DFT results

(001)-oriented tetragonal CoNi2V surface (#139) by learned potential, on a structure that it relaxed and DFT didn't → adsorption energy of H by a learned potential, which relaxed the structure -0.71 eV, adsorption energy of N by a learned potential, which relaxed the structure -1.97 eV, adsorption energy of H less that of N by a learned potential, which relaxed the structure 1.26 eV
(331)-oriented cubic AuPbSr surface (#216) by r2SCAN → surface energy 0.62 J/m2
Be-doped (10^16.87 cm⁻³) GaAs alloyed with 40% GaP and grown at 770 °C with an anion share of 0.5 by HSE (33% exact exchange) defect energies in mass action → log10 of the holes per cm³ 16.85
orthorhombic ClLaTe (#59) by HSE06 → calculated least direct gap 2.80 eV
LuCoO3 (P21/m) by r²SCAN+U → formation energy -2.59 eV/atom
rhombohedral Rh3Te8 (#148) by r2SCAN → formation energy -0.39 eV/atom
Li-doped CuBr (10^16 cm⁻³) grown at 350 °C with an anion share of 0.69 by VASP (PBEsol with hybrid band edges) → log10 of the holes per cm³ 16.04, acceptor level 0.238 eV, supersaturation -0.751 eV
GaAl3O6 (R3) by r2SCAN → volume 8.8 Å³/atom
(20-21)-oriented hexagonal HfZr2 surface (#191) by r2SCAN → surface energy 1.95 J/m2
Pt/Re/Ru(0001) under +1.5% strain at 220 °C by RPBE harmonic vibrations → M-CO stretch of atop CO 448 cm⁻¹, C-O stretch of atop CO 2060 cm⁻¹
SiO2: α-quartz with 2 C and 1 N added, and 2 O removed, in charge state +1, structure cce59e by our DFT code (PBEsol) → energy from the start -6.37 eV
tetragonal AgH2Rb (#122) by r2SCAN → formation energy -0.11 eV/atom
BaCa2Te3 (I4/mmm) by r²SCAN+rVV10 → formation energy -1.92 eV/atom
cubic BiIrLu (#216) by r²SCAN+rVV10 → formation energy -0.69 eV/atom
orthorhombic B4LaN5 (#31) by r²SCAN+rVV10 → calculated least direct gap 3.00 eV
Ce in a {Y7Ca5}[Al4Hf4](Al11Si1)O48 host by VASP (LDA) → emission energy 2.654 eV, vibrational width at 300 K 218 meV
(112)-oriented tetragonal Ga2Zr surface (#129) by r2SCAN → work function 3.69 eV
rhombohedral Cl6ErSc (#148) by r²SCAN+rVV10 → volume 25.1 Å³/atom
tetragonal Rh4SrTi6 (#129) by r2SCAN → volume 18.0 Å³/atom
orthorhombic Ba2BiInSe5 (#36) by HSE06 → calculated band gap 1.79 eV [experiment: band gap 1.4 eV]
tetragonal Be4LaN4Rb (#125) by HSE06 → calculated least direct gap 2.88 eV
rhombohedral Cl2PY2 (#166) by rev-vdW-DF2 → magnetic moment 0.00 μB/atom
cubic perovskite CaH3K by r2SCAN → volume 17.7 Å³/atom
monoclinic Cl2InO2Tl (#11) by r²SCAN+rVV10 → volume 20.1 Å³/atom